Task: estimate the r2SCAN result for rock-salt LaP.
Answer: net magnetic moment μ 0.00 μB per atom